First-principles data

Task: estimate the DFT (PBEsol) result for an ordered substitutional alloy with Y occupying 1/6 of the Al sites in AlN (P63mc) (wurtzite structure, neutral Al5YN6 cell of symmetry P31m, in tension along [0001], other stresses relaxed).
Answer: true stress at 15% tensile strain 31.7 GPa, true stress at 15.6% tensile strain 31.9 GPa, true stress at 16% tensile strain 31.9 GPa and true stress at 16.2% tensile strain 31.3 GPa

Q: What does r2SCAN with HSE06 band edges give for interstitial N in ceria (CeO2) (Fm-3m) (remark: a lower state may be missing; a further charge may be stable)?
A: The upper limit of the stable charge-state range is 3 e.

Q: What does RPBE//rev-vdW-DF2 give for the reaction NH* → H* + N* on Al/Ni-terminated NiAl(110) precovered with 10.7 O per nm² (0.94 nm² cell) (remark: the surface itself rearranges; the layer rearranges into a higher form than its reference, and a lower one may exist)?
A: The activation energy (E_a) relative to the adsorbed reactant state is 1.29 eV.

Q: What does r2SCAN meta-GGA give for 0.463 at.% As-substituted Si (Fd-3m, impurity density 2.3×10²⁰ cm⁻³) (periodic array of neutral dopants, at the undoped r2SCAN lattice, no spin-orbit coupling) (remark: the same calculation in HSE06 missed its lab check)?
A: The ε_F − ε_v is 0.889 eV, the electron optical effective mass is 0.318 m_0 and the ħω_p is 0.998 eV.

Q: What does HSE06 hybrid DFT give for wurtzite GaN co-doped with Sr (4.17% of cation sites) and Sn (4.17% of cation sites) (stress-free, one quasi-random Ga44Sr2Sn2N48 cell) (remark: not checked against measurements)?
A: The longitudinal bulk acoustic wave velocity along the c axis, open circuit is 7.71 km s⁻¹.

Q: What does HSE06 on r2SCAN geometries give for a Ga atom (bonded to 4 O; 3.97 Å from the defect) at an O vacancy holding one H (charge +1; as H on metal; the missing O was bonded to 2 Ga and 1 Zn; nearest metals Ga at 1.7 Å, Zn at 1.9 Å, Ga at 2.1 Å, Ga at 2.9 Å and In at 3.5 Å) in amorphous In-Ga-Zn oxide (In:Ga:Zn = 1:3:2) (remark: such values missed their lab check; a learned potential made the glass; the sign means little, as η is near 1)?
A: The NQCC C_Q for Ga-71 is -15.4 MHz.

Task: estimate the transition-state theory on r2SCAN+rVV10 result for one HCl molecule in carbon-doped oxide (SiCOH) with two CH3 for every three Si (amorphous Si27C18O45H54 model) (at one cell's bottleneck, centred 1.39 Å from the nearest atom of the undisturbed glass, closest contact H to O 1.99 Å) (remark: not checked against measurements; the glass is a bond-switching model; may hold only below about 10^5 Pa; uncertain by an order of magnitude or more; a real film may be far more permeable).
Answer: log10 of that cell's dilute-gas permeability in mol/(m s Pa) at 25 °C -23.5

Q: What does DLPNO-CCSD(T)/CBS//B3LYP-D4 plus ωB97M-V/SMD solvation give for the aqueous cleavage of the Si-F bond of Si(OSiH3)2(OH)-F (a cluster model of fluorinated SiO2) by OH⁻ (3 further explicit waters, etchant at 1 mol/L, an alternative to the lowest path found, associative path) (remark: this method missed its lab check)?
A: The free energy of activation ΔG_act (25 °C, max. rise from reactants or any prior minimum) is 76.5 kJ/mol.

Q: What does r2SCAN+rVV10 give for BF3 adsorbed on bare cubic TaN(100), distorted (coverage 0.65 per nm², intact) (remark: the thin slab distorts; the surface is metastable, as it has a lower form)?
A: The Bader charge on the adsorbate (net, positive for electron loss) is -0.06 e and the change in work function on adsorption (ΔΦ) is 0.46 eV.

Task: estimate the HSE06 hybrid DFT result for N occupying a lattice O site in a metal/oxide/metal stack of monoclinic HfO2(010) with W(110) contacts and a surplus of 5.6 O atoms per nm² (9.0 Å from the electrode's outer plane at interface 1, in the monoclinic HfO2, at a site bonded to 3 Hf, 9.4×10¹³ per cm²) (remark: one site in one model; the defect moves or rebonds away from this site).
Answer: charge state of the defect when the electrode sets the Fermi level -1 e, change in the electrode's Bader electron count caused by the defect -0.42, shortest bond length of the N atom, to Hf 2 angstrom and atoms-in-molecules (AIM) net charge on the nitrogen atom -1.70 e

Task: estimate the HSE06 on r2SCAN geometries result for an In atom (bonded to 4 O; 3.25 Å from the defect) at interstitial H (charge -1; as a hydroxyl; nearest metals Zn at 2.5 Å, In at 2.6 Å, Zn at 2.6 Å, Zn at 2.9 Å and Zn at 3.0 Å) in amorphous mixed oxide of indium, gallium and zinc in the atomic proportions 1:1:2 (remark: such values missed their lab check, which had only other elements; a learned potential made the glass; it may ionize in a larger cell; metals trap two of the electrons, and in HSE06 such forms are almost never as stable as charge +1; includes a lasting rearrangement of the glass).
Answer: ¹¹⁵In C_Q -254 MHz

Q: What does LAK on r2SCAN geometries give for an O atom (bonded to 2 In, 1 Ga and 1 Zn; 3.16 Å from the defect) at interstitial H (charge -1; as a hydroxyl; nearest metals Zn at 2.3 Å, Zn at 2.4 Å, Ga at 2.5 Å, Ga at 2.6 Å and In at 2.6 Å) in amorphous mixed oxide of indium, gallium and zinc in the atomic proportions 3:1:1 (remark: such values missed their lab check; a learned potential made the glass; it may ionize in a larger cell; metals trap two of the electrons, and in HSE06 such forms are almost never as stable as charge +1)?
A: The ¹⁷O quadrupolar coupling constant C_Q is -2.03 MHz.

Task: estimate the r2SCAN meta-GGA result for W (Im-3m) (in biaxial tension in (100), equal strains in the plane, free along its normal).
Answer: strain energy E_s at biaxial strain ε = 0.8% 3.9 meV/atom, strain energy E_s at biaxial strain ε = 2% 23.7 meV/atom, strain energy E_s at biaxial strain ε = 4% 89.9 meV/atom, strain energy E_s at biaxial strain ε = 6% 192.0 meV/atom, strain energy E_s at biaxial strain ε = 8% 321.4 meV/atom and strain energy E_s at biaxial strain ε = 9% 392.8 meV/atom

Q: What does PBE0-D3(BJ) give for gaseous Cu(hfac)2 (hfac: hexafluoroacetylacetonato)?
A: The magnitude of the dipole moment is 0.00 D, the HOMO energy level is -8.12 eV, the calculated HOMO–LUMO gap is 4.75 eV, the zero-point energy (ZPE) is 356.3 kJ/mol, the S⦵(298 K) is 715 J/(mol K) and the calculated harmonic wavenumber of the strongest IR absorption band is 1241 cm⁻¹.

Task: estimate the r2SCAN meta-GGA result for a Zn atom (bonded to 4 O; 3.57 Å from the defect) at interstitial H (charge +1; as a hydroxyl; nearest metals In at 2.5 Å, In at 2.7 Å, In at 2.7 Å, In at 2.9 Å and Ga at 2.9 Å) in amorphous In-Ga-Zn oxide (In:Ga:Zn = 3:2:1) (remark: not checked against measurements; a learned potential made the glass; without the cell's charged background, about 0.2 eV higher per unit of positive charge; with the core hole its sign may differ).
Answer: initial-state ΔBE(Zn 1s) vs. the Zn mean in the defect-free film 0.14 eV and change in the atom's initial-state Zn 1s binding energy on introducing the defect 0.09 eV

Q: What does RPBE//rev-vdW-DF2 give for the reaction SiH2I2* → SiHI2* + H* on Si-terminated CoSi2(111) precovered with 4.0 (Cp) per nm² (1.49 nm² cell)?
A: The transition-state energy referenced to the vapour-phase reactant is 2.02 eV.